the (11-20) In3Al2As5 surface in R3m (4.2 Å film) was studied in r²SCAN+rVV10 (remark: doubtful: it includes the strain energy of another functional's geometry), where its surface formation energy equals 0.62 J/m^2.

Co4HfZrSiGe3 in Amm2 was studied in LDA, where its volume per atom equals 13.6 Å³ per atom.

the (11-20) CuAl7 surface in R-3m (5.7 Å film) was studied in LDA, where its D(E) averaged from about 0.2 eV below to about 0.2 eV above EF equals 0.454 states/eV per atom.

S substituting for N (next to 3 Al and 3 Nb) in Nb2AlN3 in C2/m (1 in 18) was studied in MACE-MPA-0 (machine-learned potential), where its substitutional energy equals 1.77 eV.

BiSbSTe2 in R3m was studied in MACE-MPA-0+D3(BJ) (machine-learned potential), where its formation energy equals -0.28 eV atom⁻¹.

Within PBE, Y2Sc2AlIn3N8 in P2 is found to have a formation energy of -0.81 eV atom⁻¹.

CoNiAl2 in Pmma was studied in PET-OMat-S (machine-learned potential), where its compression modulus equals 165 GPa.

A two-dimensional structure of Nb2MoWSe8 was studied in LDA, where its E_vac − EF equals 5.68 eV.

the (100) BaLaGaO4 surface in I4mm (6.0 Å film) was studied in optB88-vdW, where its calculated min. direct gap equals 1.374 eV.

Chlorine-site sulfur (SCl) in Rb2MoAgCl6 in Fm-3m (1 in 18) was studied in PBE (remark: doubtful: it includes the strain energy of another functional's geometry), where its substitutional energy equals 1.32 eV.

Within PBE+D3(BJ), a two-dimensional structure of MoSTe in P3m1 (1 layer) is found to have an average nearest-neighbor distance of 2.517 angstrom, a distance between the outermost atomic planes of 3.389 angstrom and a cell length a of 3.321 angstrom.

Within PBE, the (001) NaBiO2 surface in C2/c (7.2 Å film) is found to have an EA of 3.01 eV.

A sheet of TiSn2S6 in C2/m (2 layers) was studied in PBE+D3(BJ), where its harmonic mean of the directional hole effective masses equals 0.318 m_e.

Within PBEsol, the (100) surface of InBAlAs3 in Imm2 (9.6 Å film) is found to have an E_vac − EF of 4.69 eV.

Within PBEsol, a thin film exposing the (10-10) face of GaN (about 11 Å thick) is found to have an ionization potential of 5.75 eV.

BiSb3Se3Te3 in Cm was studied in HSE06@PBE, where its calculated largest energy gap near the Fermi level equals 0.354 eV and its calculated E_gap (HOMO-LUMO) equals 0.354 eV.